Li3MnOF3 (P4/mmm) by r2SCAN+U => E_form -2.84 eV per atom
rhombohedral Sc3ErO6 (R3, #146) by HSE06 hybrid DFT (remark: 4f levels left out) => calculated VBM–CBM gap 6.19 eV
orthorhombic CdAgLuSe3 (Imm2, #44) by DFT (PBEsol) => E_form -0.88 eV per atom
cubic Sn3SrSb4 (Pm-3m, #221) by DFT (PBE) => cell volume per atom 31.9 A^3/atom